Calculated properties

Sc₂Ta₄Al₃C₃ (space group C2/c) by r2SCAN -> N(E_F) 0.56 per eV per atom